r2SCAN predicts that ordered In$_{0.75}$Ga$_{0.25}$P$_{0.5}$Sb$_{0.5}$ in #8 (P = 1 GPa) has a V/N of 28 Å^3/atom.
PET-OMat-S (machine-learned potential) predicts that GeSn2 in P3m1 (remark: without LO-TO splitting) has a highest Γ-point phonon frequency of 210 cm-1.
PBEsol predicts that Sr3BeN2O in P4/mmm has an electron effective mass of 0.29 m_0.
PBEsol gives Pb$_{2}$Zn$_{3}$S$_{3}$Se$_{2}$ in #160 a V/N of 25 Å^3/atom.
PBEsol+D3 gives ordered K$_{2}$RbAu$_{2}$Br$_{0.5}$Cl$_{0.5}$ in #119 an E$_{mix}$ (ref. Rb$_{6}$Au$_{4}$BrCl and K$_{6}$Au$_{4}$BrCl, both I4/mmm) of 1.181 meV per atom.
PBEsol gives CaZrPt$_{2}$Al in #119 an electrical resistivity at 300 K of 57 uOhm cm.
PBEsol predicts that Mg$_{4}$Cd$_{2}$TeSe$_{5}$ in #1 (ε_[001] = +2%, uniaxial) has a V/N of 28 Å^3/atom.
PET-OMAD-S (machine-learned potential) predicts that ZrTaSi in #69 has an E$_{form}$ of -0.7 eV per atom.